Computed values

Experiment gives unstrained TiO2 (anatase, I41/amd) a band gap of 3.2 eV (bulk). GLLB-SC predicts that anatase titanium dioxide ([100], [001] shear strain component = +4.5%) has a theoretical bandgap of 4.3 eV.